DFT results

Crystal & Space group & Case & Functional & Remark & Result \\
\hline
amorphous form of AlOF & - & ligand transfer F* + HCOOH → HCOO* + HF, which hands HCOO to a top Al atom (originally bonded to 4 F and 2 O), 1.39 nm² cell & transition-state theory on r²SCAN+rVV10 & this method missed its lab check on barriers; a higher saddle may lie on the way; one site of one small amorphous model; other bonds change too; the barrier may be largely the molecule's release from another site; the products lie above the transition state; the starting site has a lower form & log10 k (k in s⁻¹) at 150 °C, starting from the adsorbed state -13.2; log10 k (k in s⁻¹) at 250 °C, starting from the adsorbed state -8.2; log10 k (k in s⁻¹) at 350 °C, starting from the adsorbed state -4.9 \\
aluminum nitride AlN & - & Al-site Li paired with N-site S, charge +2, spin 3/2, about C3v symmetry, nucleus: S with 3 Al at 2.27 Å and 1 Li at 2.30 Å, part of the defect, 2.98 Å from the atom with the most spin & DD-PBE0 on HSE06 geometries & the ground state is unsure & e²Qq/h of ³³S -3.72 MHz; site spin magnetisation (Voronoi-cell integration) 0.169 electrons \\
monoclinic Ga2O3 & - & Ga-site Mo, on the Ga site with 6 O neighbours at a mean 2.00 Å, net spin 2 μB at charge +1 and 3 μB at charge 0 & HSE & such values missed their lab check & E_rel (q = +1, from the q = 0 geometry) 0.98 eV; Huang–Rhys factor in charge state +1, starting from the geometry of charge state 0 16; energy of the effective phonon mode at charge +1, 1D configuration coordinate for the +1/0 transition 54 meV; E_rel (q = 0, from the q = +1 geometry) 1.00 eV; Huang–Rhys factor in charge state 0, starting from the geometry of charge state +1 17; energy of the effective phonon mode at charge 0, 1D configuration coordinate for the +1/0 transition 52 meV \\
TiAl & P4/mmm & L10 structure, in tension along [101], other stresses relaxed & GGA-PBEsol & - & σ_true (tension, ε = 1%) 1.85 GPa; σ_true (tension, ε = 2.5%) 4.16 GPa; σ_true (tension, ε = 5%) 7.44 GPa; σ_true (tension, ε = 7.5%) 10.0 GPa; σ_true (tension, ε = 10%) 11.9 GPa; σ_true (tension, ε = 12.5%) 13.0 GPa \\
SiH2N(CH3)2 adsorbed on Si-terminated C54 TiSi2(111) with 8.8 × 10¹⁴ atoms/cm² of predeposited Si & - & 1.36 nm² cell & r²SCAN+rVV10//rev-vdW-DF2 & the same calculation in rev-vdW-DF2 missed its lab check on clean surfaces & formation energy relative to CH4(g), NH3(g), SiH4(g) and H2(g) 0.88 eV; weakening of adsorption relative to the clean surface (positive if weaker) 0.29 eV \\
(Sr, Si)-codoped w-GaN with Sr on 4.17% and Si on 4.17% of cation sites & - & stress-free, one quasi-random Ga44Sr2Si2N48 cell, lowest unconstrained path found for polarization reversal in 48 formula units & GGA-PBEsol & not checked against measurements & switching barrier E_b 104.0 meV per formula unit \\
a single Au adatom at a close-packed step of fcc Co(100) & - & - & RPBE & - & step-foot site energy referenced to the terrace -0.181 eV \\
crystalline InF3 & R-3c & etch reaction InF3(s) + 2 THF(g) → InF3(THF)2(g) & r²SCAN+rVV10 & - & total reaction energy per atom removed 1.20 eV \\
amorphous In-Ga-Zn oxide (In:Ga:Zn = 2:1:1) & - & Zn atom (bonded to 4 O; 3.91 Å from the defect) at an O vacancy (charge 0; the missing O was bonded to 1 In and 2 Ga; nearest metals In at 1.6 Å, Ga at 1.7 Å, Ga at 2.2 Å, Zn at 3.4 Å and Zn at 3.5 Å) & r²SCAN & such values missed their lab check; a learned potential made the glass & zinc-67 quadrupolar coupling C_Q -18.8 MHz; electric field gradient asymmetry parameter 0.35 \\
O vacancy near the interface of a SiO2 layer on the polar faces of Al0.25Ga0.75N & - & 1.4 Å into the amorphous SiO2 from interface 1, the metal face, (0001), of Al0.25Ga0.75N against SiO2, at a site bonded to 1 Ga + 2 Si & HSE & one site in one model; a metastable level; includes a wider rearrangement of the stack; this method missed its lab check; includes rebonding & vertical trap level above E_V of Al0.25Ga0.75N, charge state -2 → -1 1.68 eV; relaxation energy after the vertical transition from charge -2 to -1 1.26 eV; ΔQ between the relaxed geometries of charge states -1 and -2 9.7 amu^½ Å \\
Rh interstitial in a-As2Se3 & - & mean over cells' lowest sites & r²SCAN & not checked against measurements; a learned potential made the glass; the guest binds to a flaw of the glass in some cells & (+/3+) CTL above the VBM 0.04 eV; (-/+) CTL above the VBM 0.63 eV \\
bare hexagonal La2O3(0001) & - & O atom (bonded to H and C, and to La of the surface; donating an H bond to O) of intact adsorbed iPrOH, coverage 0.83 per nm² & HSE06 ΔSCF on r²SCAN+rVV10 geometries & its lab check passed, but had no case like this; a little less sure, as it converged slowly & O 1s binding energy (referenced to the vacuum level of the adsorbate-free surface, calibrated to one measured line) 536.71 eV \\
O interstitial near the amorphous Al2O3/amorphous InGa3Zn2O8 interface & - & 6.9 Å into the amorphous InGa3Zn2O8 from interface 2, bonded to 2 O at charge +2, bonded to 1 Ga + 2 In at charge -2 & HSE & one site in one model; a metastable level; includes a wider rearrangement of the stack; the defect moves or rebonds away from this site; not converged with the cell's size; its depth differs with its charge; this method missed its lab check & (0/-1) charge transition level above the VBM of amorphous InGa3Zn2O8 1.98 eV; trap depth below the conduction band of amorphous InGa3Zn2O8, 0/-1 transition 0.88 eV; (0/-1) charge transition level above the VBM of amorphous Al2O3 1.56 eV; trap depth below the conduction band of amorphous Al2O3, 0/-1 transition 3.88 eV; (-1/-2) charge transition level above the VBM of amorphous InGa3Zn2O8 1.34 eV; trap depth below the conduction band of amorphous InGa3Zn2O8, -1/-2 transition 1.52 eV \\
polar orthorhombic (Pca21) Hf0.5Zr0.5O2 with Al on 12.5% of the cation sites and Mo on 6.25% of the cation sites & - & stress-free, one quasi-random Hf13Zr13Al4Mo2O64 cell & r²SCAN+rVV10 & - & ⟨ε^S⟩, static relative permittivity 26.5; ε_aa(0) at fixed strain, a being the long axis 19.6; b-axis static k value at fixed strain 29.3; static relative permittivity ε_r along the polar c-axis at constant strain 30.5 \\
bare, unpassivated (101) surface of the anatase polymorph of TiO2 & - & intact adsorbed BuSH, coverage 0.86 per nm² & r²SCAN on r²SCAN+rVV10 geometries & - & change in the vacuum energy level from the adsorbate-free to the adsorbate-covered surface -0.68 eV \\
bare alpha-Al2O3 (0001) & - & Br atom (bonded to Br) of intact adsorbed Br2, coverage 0.73 per nm² & r²SCAN ΔSCF on r²SCAN+rVV10 geometries & not checked against measurements & initial-state (IS) contribution to the Br 3d5/2 core-electron binding energy (CEBE) shift from Br bound to another Br atom in gaseous Br2 -0.58 eV \\
O-doped GaAlAs2 (P-4m2, 3.12% of As sites substituted, 6.8×10²⁰ cm⁻³) & - & ordered alloy, periodic array of neutral dopants, at the undoped r2SCAN lattice, site symmetry m, no spin-orbit coupling & LAK on r²SCAN geometries & not checked against measurements & calculated host bandgap before doping 1.811 eV \\
amorphous In-Ga-Zn oxide (In:Ga:Zn = 4:1:1) & - & O atom (bonded to 4 In; 3.53 Å from the defect) at interstitial H (charge +1; as a hydroxyl; nearest metals In at 2.4 Å, In at 2.6 Å, In at 2.7 Å, Ga at 2.8 Å and Ga at 2.8 Å) & r²SCAN & such values missed their lab check; a learned potential made the glass; includes a lasting rearrangement of the glass & ¹⁷O C_Q -2.31 MHz; electric field gradient asymmetry parameter 0.47 \\
(CH3)3CNH2* → CH3C(CH2)(CH3)NH2* + H* on Mo(110) precovered with 2.9 (CH3)3CN/nm² & - & 1.75 nm² cell & rev-vdW-DF2 & - & breaking C-H bond distance at the TS 1.54 angstrom; abs(ν_imag) at the TS, rigid slab 1082 cm-1; Q_ads^TS (Bader, net) -0.38 e; ZPE difference between transition state and initial state -0.18 eV \\
otherwise clean Si0.5Ge0.5(001)-(2×1) strained to the Si lattice constant (−2.0%) & - & reaction SnH2* → SnH* + H* (decomposition of an adsorbed fragment; the group's H moves to a surface Si atom that is two bonds from its site) bridging the two atoms of one dimer (Si and Si), 2.36 nm² cell & r²SCAN+rVV10 & one random arrangement of the alloy & H–Si distance for the bond formed in the reaction, in the product 1.49 angstrom \\
cubic gallium arsenide GaAs & F-43m, no. 216 & As-site P at the As core of the 90° Lomer dislocation, Burgers vector 1/2⟨110⟩, line along ⟨110⟩, glide plane (001), core structure: 5/7 ring, one defect per 16.0 Å of line & HSE06 on r²SCAN geometries & not checked against measurements; the crystal between the cell's cores is strongly sheared & most stable charge state at the dislocation core with the Fermi level 47% of the way up the gap 0.00 e; lowest-formation-energy charge state in the bulk crystal, E_F − E_V = 47% of E_g 0.00 e \\
Pd_Mo defect in a free-standing 2H-MoTe2 monolayer & - & - & r²SCAN+rVV10+SOC & such values missed their lab check & (2-/-) CTL below the CBM -0.33 eV \\
Al(CH3)3 adsorbed on Al/Sc-terminated Al3Sc(111) precovered with 2.5 (MeCp) per nm² & - & 2.03 nm² cell & r²SCAN+rVV10//rev-vdW-DF2 & the same calculation in rev-vdW-DF2 missed its lab check on clean surfaces; the surface itself rearranges; may include a further rebuilding of the surface; the clean surface's cell may differ in width; it binds differently on the clean surface & weakening of adsorption relative to the clean surface (positive if weaker) 0.46 eV \\
amorphous HfO2 with 6.7 F atoms/nm² & - & surface Hf atom (bonded to 5 O and F, and to Br of the adsorbate; 3.2 Å below the adsorbate-free surface's top heavy atom) beside reacted HBr (split into Br (on Hf) and H (on O)), coverage 0.84 per nm² & HSE06 ΔSCF on r²SCAN+rVV10 geometries & its lab check passed, but had no case like this; one small patch, and a learned potential made the glass; the surface is metastable, as it has a lower form; other products may be lower; less sure for a transition metal in a compound & Hf 4f7/2 relative binding energy (substrate line set to zero) 0.51 eV \\